First-principles data

Calculations on Nb(AsF6)F4 [P-1] with r²SCAN+rVV10 yield a number of 4d electrons per niobium atom in filled states of 2.2, a Nb 4d-band center vs. VBM (occupied states) of -3.23 eV, a number of 4s electrons per arsenic atom in filled states of 0.6, an As 4s-band center vs. VBM (occupied states) of -8.42 eV, a number of 4p electrons per arsenic atom in filled states of 0.9 and an As 4p-band center vs. VBM (occupied states) of -4.59 eV.

With r²SCAN+rVV10, we obtain for Ba2YGeSe5 [Cmc2_1] a number of 4p electrons per selenium atom in filled states of 4.9 and an occupied Se 4p band center relative to the Fermi level of -3.04 eV.

With DFT-r2SCAN, we obtain for BaMg6Al2 [P4/mmm] a number of 5p electrons per barium atom in filled states of 6.0, an occupied Ba 5p band center relative to the Fermi level of -13.56 eV, a number of 3p electrons per aluminum atom in filled states of 3.3 and an occupied Al 3p band center relative to the Fermi level of -1.80 eV.

Calculations on TaRh2 [Pnma] with DFT-r2SCAN yield a number of 5d electrons per tantalum atom in filled states of 3.7, an occupied Ta 5d band center relative to the Fermi level of -3.59 eV, a number of 4d electrons per rhodium atom in filled states of 8.3 and an occupied Rh 4d band center relative to the Fermi level of -3.19 eV.

With DFT-r2SCAN, we obtain for EuIrGe3 [I4mm] a number of 4s electrons per germanium atom in filled states of 1.4, an occupied Ge 4s band center relative to the Fermi level of -8.66 eV, a number of 4p electrons per germanium atom in filled states of 2.6 and an occupied Ge 4p band center relative to the Fermi level of -3.56 eV.

Calculations on TiMnFeGa [F-43m] with DFT-r2SCAN yield a number of 4s electrons per gallium atom in filled states of 1.2, an occupied Ga 4s band center relative to the Fermi level of -7.44 eV, a number of 4p electrons per gallium atom in filled states of 2.9 and an occupied Ga 4p band center relative to the Fermi level of -3.22 eV.

With DFT-r2SCAN, we obtain for Eu2AuGe3 [Fmmm] a number of 5d electrons per europium atom in filled states of 1.6, an occupied Eu 5d band center relative to the Fermi level of -3.22 eV, a number of 4f electrons per europium atom in filled states of 6.8, an occupied Eu 4f band center relative to the Fermi level of -0.31 eV, a number of 5d electrons per gold atom in filled states of 9.5 and an occupied Au 5d band center relative to the Fermi level of -5.39 eV.

Calculations on Tl2YbP4O12 [I-4] with DFT-r2SCAN yield a number of 4f electrons per ytterbium atom in filled states of 13.9, an Yb 4f-band center vs. VBM (occupied states) of -0.06 eV, a number of 3p electrons per phosphorus atom in filled states of 0.8, a P 3p-band center vs. VBM (occupied states) of -9.40 eV, a number of 2p electrons per oxygen atom in filled states of 4.5 and an O 2p-band center vs. VBM (occupied states) of -7.71 eV.

Calculations on Sr3CeNp2N6 [C2/m] with DFT-r2SCAN yield a number of 5d electrons per cerium atom in filled states of 1.7, a Ce 5d-band center vs. VBM (occupied states) of -2.72 eV, a number of 4f electrons per cerium atom in filled states of 0.9, a Ce 4f-band center vs. VBM (occupied states) of -1.69 eV, a number of 6d electrons per neptunium atom in filled states of 1.7 and a Np 6d-band center vs. VBM (occupied states) of -2.82 eV.

With DFT-r2SCAN, we obtain for CrCoAs [Pnma] a number of 4p electrons per arsenic atom in filled states of 3.9 and an occupied As 4p band center relative to the Fermi level of -5.16 eV.

Calculations on CsTbCdTe3 [Cmcm] with r²SCAN+rVV10 yield a number of 5p electrons per cesium atom in filled states of 6.0, a Cs 5p-band center vs. VBM (occupied states) of -8.52 eV, a number of 5d electrons per terbium atom in filled states of 1.9, a number of 4d electrons per cadmium atom in filled states of 10, a Cd 4d-band center vs. VBM (occupied states) of -8.55 eV and a number of 5s electrons per tellurium atom in filled states of 1.8.

With DFT-r2SCAN, we obtain for Ba3Sr2Au4 [C2/m] a number of 5p electrons per barium atom in filled states of 6.0, an occupied Ba 5p band center relative to the Fermi level of -14.29 eV, a number of 5d electrons per gold atom in filled states of 9.9 and an occupied Au 5d band center relative to the Fermi level of -4.77 eV.

With DFT-r2SCAN, we obtain for YScCSe [P-3m1] a number of 4d electrons per yttrium atom in filled states of 1.9, a number of 3d electrons per scandium atom in filled states of 1.7, a number of 2p electrons per carbon atom in filled states of 3.5, an occupied C 2p band center relative to the Fermi level of -1.52 eV, a number of 4p electrons per selenium atom in filled states of 4.7 and an occupied Se 4p band center relative to the Fermi level of -3.41 eV.

Calculations on Sn3Sb4 [R-3m] with r²SCAN+rVV10 yield a number of 5s electrons per tin atom in filled states of 1.7, an occupied Sn 5s band center relative to the Fermi level of -6.88 eV, a number of 5p electrons per tin atom in filled states of 2.3, an occupied Sn 5p band center relative to the Fermi level of -3.55 eV, a number of 5s electrons per antimony atom in filled states of 1.7 and an occupied Sb 5s band center relative to the Fermi level of -9.45 eV.

With DFT-r2SCAN, we obtain for La3Ni2Ir7 [R-3m] a number of 5d electrons per lanthanum atom in filled states of 2.3, an occupied La 5d band center relative to the Fermi level of -3.02 eV, a number of 4f electrons per lanthanum atom in filled states of 0.3, an occupied La 4f band center relative to the Fermi level of -1.92 eV, a number of 3d electrons per nickel atom in filled states of 8.8 and an occupied Ni 3d band center relative to the Fermi level of -1.86 eV.

With r²SCAN+rVV10, we obtain for Pt3GeBi5 [P31m] a number of 6s electrons per bismuth atom in filled states of 1.9, an occupied Bi 6s band center relative to the Fermi level of -11.00 eV, a number of 6p electrons per bismuth atom in filled states of 3.0 and an occupied Bi 6p band center relative to the Fermi level of -3.26 eV.

With DFT-r2SCAN, we obtain for RuPdZnGa [Pmmm] a number of 4d electrons per ruthenium atom in filled states of 7.7, an occupied Ru 4d band center relative to the Fermi level of -1.87 eV, a number of 4d electrons per palladium atom in filled states of 9.4, an occupied Pd 4d band center relative to the Fermi level of -3.34 eV, a number of 3d electrons per zinc atom in filled states of 10 and an occupied Zn 3d band center relative to the Fermi level of -7.08 eV.

Calculations on Ti2NbPd8 [C2/m] with DFT-r2SCAN yield a number of 3d electrons per titanium atom in filled states of 2.7, an occupied Ti 3d band center relative to the Fermi level of -2.50 eV, a number of 4d electrons per niobium atom in filled states of 4.0, an occupied Nb 4d band center relative to the Fermi level of -2.87 eV, a number of 4d electrons per palladium atom in filled states of 9.2 and an occupied Pd 4d band center relative to the Fermi level of -3.41 eV.

With r²SCAN+rVV10, we obtain for K5CuSb2 [R-3m] a number of 5p electrons per antimony atom in filled states of 4.7 and a Sb 5p-band center vs. VBM (occupied states) of -0.98 eV.

With DFT-r2SCAN, we obtain for Hf4PdGa [P4/mcc] a number of 4p electrons per gallium atom in filled states of 2.5 and an occupied Ga 4p band center relative to the Fermi level of -2.57 eV.

Calculations on Cs2UCl4F2 [P-1] with r²SCAN+U yield a number of 5p electrons per cesium atom in filled states of 6.0, a Cs 5p-band center vs. VBM (occupied states) of -7.46 eV, a number of 6d electrons per uranium atom in filled states of 1.4, a U 6d-band center vs. VBM (occupied states) of -4.02 eV, a number of 5f electrons per uranium atom in filled states of 2.7 and a U 5f-band center vs. VBM (occupied states) of -0.98 eV.

With r²SCAN+U, we obtain for KMnPuCl6 [P-31c] a number of 3p electrons per potassium atom in filled states of 6.0, a K 3p-band center vs. VBM (occupied states) of -12.68 eV, a number of 3d electrons per manganese atom in filled states of 5.2, a Mn 3d-band center vs. VBM (occupied states) of -3.37 eV, a number of 6d electrons per plutonium atom in filled states of 1.7 and a number of 5f electrons per plutonium atom in filled states of 5.2.

Calculations on CsSr2TaO5 [Immm] with DFT-r2SCAN yield a number of 5p electrons per cesium atom in filled states of 5.9, a Cs 5p-band center vs. VBM (occupied states) of -7.02 eV, a number of 5d electrons per tantalum atom in filled states of 2.4, a Ta 5d-band center vs. VBM (occupied states) of -3.11 eV, a number of 2p electrons per oxygen atom in filled states of 5.1 and an O 2p-band center vs. VBM (occupied states) of -1.62 eV.

With DFT-r2SCAN, we obtain for Na6Cl5F [C2/m] a number of 3p electrons per chlorine atom in filled states of 5.8, a Cl 3p-band center vs. VBM (occupied states) of -0.92 eV, a number of 2p electrons per fluorine atom in filled states of 5.8 and a F 2p-band center vs. VBM (occupied states) of -1.63 eV.

Calculations on Ag2BiGeTe4 [I-42m] with r²SCAN+rVV10 yield a number of 4s electrons per germanium atom in filled states of 1.5, an occupied Ge 4s band center relative to the Fermi level of -9.53 eV, a number of 4p electrons per germanium atom in filled states of 2.4, a number of 5s electrons per tellurium atom in filled states of 1.8, an occupied Te 5s band center relative to the Fermi level of -11.64 eV and a number of 5p electrons per tellurium atom in filled states of 4.4.

With DFT-r2SCAN, we obtain for YAu8Zn4 [I4/mmm] a number of 4d electrons per yttrium atom in filled states of 2.2, an occupied Y 4d band center relative to the Fermi level of -3.30 eV, a number of 5d electrons per gold atom in filled states of 9.8, an occupied Au 5d band center relative to the Fermi level of -4.85 eV, a number of 3d electrons per zinc atom in filled states of 10 and an occupied Zn 3d band center relative to the Fermi level of -7.87 eV.

With DFT-r2SCAN, we obtain for Ni2InSi [P6_3/mmc] a number of 3p electrons per silicon atom in filled states of 2.9 and an occupied Si 3p band center relative to the Fermi level of -4.69 eV.

With r²SCAN+rVV10, we obtain for C6H11Cl2N3O10 [P-1] a number of 2p electrons per nitrogen atom in filled states of 3.6, a N 2p-band center vs. VBM (occupied states) of -6.40 eV, a number of 3p electrons per chlorine atom in filled states of 1.4 and a Cl 3p-band center vs. VBM (occupied states) of -7.15 eV.

Calculations on Zr6Tl2H [Fm-3m] with DFT-r2SCAN yield a number of 4d electrons per zirconium atom in filled states of 3.1, an occupied Zr 4d band center relative to the Fermi level of -1.49 eV, a number of 6s electrons per thallium atom in filled states of 1.2, an occupied Tl 6s band center relative to the Fermi level of -7.56 eV, a number of 6p electrons per thallium atom in filled states of 2.5 and an occupied Tl 6p band center relative to the Fermi level of -2.38 eV.

Calculations on NaCo2InF8 [Cmmm] with r²SCAN+U yield a number of 3d electrons per cobalt atom in filled states of 7.1, a Co 3d-band center vs. VBM (occupied states) of -2.13 eV, a number of 5s electrons per indium atom in filled states of 0.4, an In 5s-band center vs. VBM (occupied states) of -6.73 eV, a number of 5p electrons per indium atom in filled states of 0.5 and an In 5p-band center vs. VBM (occupied states) of -5.08 eV.

With r²SCAN+rVV10, we obtain for C4H24Cl7LuN4 [Pba2] a number of 2p electrons per nitrogen atom in filled states of 4.1, a N 2p-band center vs. VBM (occupied states) of -6.99 eV, a number of 1s electrons per hydrogen atom in filled states of 0.6, a H 1s-band center vs. VBM (occupied states) of -5.87 eV, a number of 5d electrons per lutetium atom in filled states of 1.4 and a Lu 5d-band center vs. VBM (occupied states) of -1.42 eV.

With DFT-r2SCAN, we obtain for ScGa2Si [P4/mmm] a number of 3p electrons per silicon atom in filled states of 2.6 and an occupied Si 3p band center relative to the Fermi level of -3.78 eV.